* K2 La1 S1 Sb1 Te3 [Pm]: r²SCAN mean distance from the K site to its first shell of neighbours 3.462 Å
* Bi1 K5 O5 [C2/m]: r²SCAN mean distance from the K site to its first shell of neighbours 2.682 Å